DFT results

Task: estimate the DFT (PBEsol) result for Co₇Ge₆Hf₄ [Im3̄m, #229].
Answer: mean atomic volume 13.7 Å3/atom

Task: estimate the DFT (PBEsol) result for S₃SeSn₄ [Pm3̄m, #221].
Answer: mean atomic volume 24.3 Å3/atom